Computed values

Compound & System & Theory & Remark & avg. effective CN of La & Average La–ligand distance in the first coordination shell [angstrom] & avg. La partial charge (Bader) [e] & Distance between the two closest La atoms [angstrom] & Minimum La–oxygen vacancy separation [angstrom] & Average change in bond vectors far from the dopants [angstrom] \\
\hline
m-Hf$_{0.5}$Zr$_{0.5}$O$_2$ (111) slab in vacuum (P21/c, 6 cation layers) & Hf and Zr in alternate planes, bare, 2 La on Hf sites and 1 O vacancy per 49 Å² cell, dopants in the outermost cation layer & r2SCAN+rVV10 & not checked against measurements & 5.9 & 2.428 & 2.17 & 3.88 & 2.05 & 0.01 \\